(101)-oriented alpha-cristobalite SiO2 with 4.9 Q3 Si-OH surface sites per nm², band of the bend of OH bonded to Si (mixed with the Si-O stretch of OH bonded to Si; motion of the slab's own bonds; one mode per cell) at the reacting site before the step O-SiMe3* + SiH(NMe2)3 → O-SiH(NMe2)2* + SiMe3(NMe2) (earlier: SiMe3(NMe2) binds at O-H and loses NMe2 as HNMe2), 1.6 nm² cell | r2SCAN+rVV10 (remark: such values missed their lab check in r2SCAN+rVV10) | harmonic wavenumber 980 cm-1